Simulation summary

- free-standing (110)-cut membrane of rutile-structured GeO2 (P42/mnm) comprising 6 cationic layers, 2×1 cell, bare, 1 Hf_Ge per 36 Å² cell, dopants in the second cation layer: r2SCAN+rVV10 (remark: not checked against measurements) avg. effective CN of Hf 5.9, avg. bond length (Hf) 2.018 Å, average Bader charge of Hf 2.66 e, bond-vector change averaged over bonds far from the dopants 0.00 Å